DFT results

When the reaction Ru(cymene)(chd)* → Ru(cyclo[C(C(CH3)2)CHCHC(CH3)CHCH])(chd)* + H* on Ru(0001) precovered with 7.5 O per nm² (1.59 nm² cell, chd: 1,3-cyclohexadiene, cymene: p-cymene) is calculated with optB88-vdW//rev-vdW-DF2 (remark: the same calculation in rev-vdW-DF2 missed its lab check on clean surfaces' barriers; any barrier to entering the layer is left out), the energy of the transition state relative to the gas-phase reactant is -0.80 eV.
When the reaction Ir(MeCp)(chd)* → Ir(MeCp)* + chd* on Ir(211) precovered with 7.7 O per nm² (1.82 nm² cell, chd: 1,3-cyclohexadiene) is calculated with r2SCAN+rVV10//rev-vdW-DF2 (remark: the same calculation in rev-vdW-DF2 missed its lab check on clean surfaces' barriers; the barrier may be far too high, as the path may not begin at the reactant's lowest pose; any barrier to entering the layer is left out; DFT didn't follow the whole path), the energy of the transition state relative to the gas-phase reactant is -1.77 eV.